DFT results

Ir₄CuAl₅ (110) surface (space group P4/mmm, tetragonal), d_slab = 4.2 Å
functional: HSE06
work function: 5.01 eV

RbIrTe₂ (space group R3̄m, rhombohedral)
functional: PBEsol
bulk modulus: 49 GPa

MgZn₂Te₃ (space group Cmc2₁, orthorhombic)
functional: PBEsol
volume: 29.7 Å³ per atom

YGeS (101) surface (space group P4/nmm, tetragonal), d_slab = 17.2 Å
functional: LDA
remark: doubtful
density of states within about 0.2 eV of the Fermi level: 0.267 states/eV per atom

AlPtPd₂ (space group C2/m, monoclinic)
functional: PBEsol
density of states within about 0.4 eV of the Fermi level: 0.717 states/eV per atom
shear modulus (Hill average): 74.34 GPa
Young's modulus (Hill average): 199.6 GPa
Poisson's ratio (Hill average): 0.343
longitudinal speed of sound in a polycrystal: 4.968 km/s
transverse speed of sound in a polycrystal: 2.430 km/s

L12 TiPt₃, Sc replacing Pt, substitution level 1/24
functional: r2SCAN
lattice constant a: 3.934 Å
mean distance from the doped site to its 12 nearest neighbours: 2.810 Å
change in volume per atom: 0.971 %

SrMgIrGe₂ (space group I4̄m2, tetragonal), neutral Ge interstitial, calculated in a cell of 25 atoms
functional: r2SCAN
largest shift of a host atom: 1.204 Å

RuFeRhGa (110) surface (space group F4̄3m, cubic), d_slab = 6.3 Å
functional: PBEsol
mean distance to the nearest neighbour: 2.518 Å
distance between the film's outermost nuclei: 4.486 Å
shortest distance between two atoms: 2.474 Å

Ti₂NbN₃ (space group Immm, orthorhombic), W replacing Ti, doped with 10% tungsten and biaxially strained by -2% in the (010) plane
functional: PBEsol
density of states within about 0.4 eV of the Fermi level: 0.378 states/eV per atom

ordered In₀.₅Ga₀.₅Se (space group Pmn2₁, orthorhombic)
functional: PBEsol
energy of formation: -0.47 eV per atom

BiSb₃Se₄Te₂, freestanding sheet
functional: PBEsol
ionization potential: 5.54 eV

Pd₂Se₃ (space group Cmcm, orthorhombic), freestanding sheet, 3L
functional: LDA
ionization potential: 4.88 eV

InAl₂C (space group C2/m, monoclinic)
functional: HSE06
computed band gap: 0.00 eV

Ti₆VSb₂ (space group P6̄2m, hexagonal), neutral N interstitial, 27-atom supercell, referenced to the pure elements
functional: r2SCAN
defect formation energy: -2.95 eV

AgZn₂Ga (space group R3m, rhombohedral)
functional: MACE-MPA-0 (machine-learned potential)
elastic constant C44: 13.96 GPa
Poisson's ratio (Hill average): 0.404

Pb₄CdS₅ (space group Immm, orthorhombic)
functional: HSE06
computed band gap: 1.05 eV

TiMn4Al (space group F-43m)
functional: r2SCAN
density of states within about 0.4 eV of the Fermi level: 1.144 states/eV per atom

PdAu (space group Pmma, orthorhombic)
functional: r2SCAN
lattice constant a: 4.708 Å
lattice constant b: 2.845 Å
lattice constant c: 4.847 Å
density: 15.52 g/cm³
mean distance to the nearest neighbour: 2.796 Å
shortest distance between two atoms: 2.796 Å

Rb₂CdF₄ (001) surface (space group I4/mmm, tetragonal), d_slab = 6.9 Å
functional: PET-MAD-S 1.6 (machine-learned potential)
surface energy: 0.25 J/m²

MnRh₂In (space group Fm3̄m, cubic), Pb replacing In, substitution level 1/8
functional: HSE06
remark: not the ground state
density of states within about 0.4 eV of the Fermi level: 0.224 states/eV per atom
spin polarisation near the Fermi level: -14.17 %
largest spin moment on one atom: 4.345 μB

BaAu2GaGe (space group P4/nmm)
functional: r2SCAN
energy of formation: -0.58 eV per atom

CoNi₃Cu₂ (space group P3m1, trigonal)
functional: HSE06
density of states within about 0.2 eV of the Fermi level: 0.282 states/eV per atom
spin polarisation near the Fermi level: -25.64 %

In₄Sn (space group C2/m, monoclinic)
functional: PBEsol
density of states within about 0.4 eV of the Fermi level: 0.469 states/eV per atom

Ti₂NbSi₆ (001) surface (space group C222, orthorhombic), d_slab = 13.1 Å
functional: BEEF-vdW
density of states within about 0.2 eV of the Fermi level: 0.580 states/eV per atom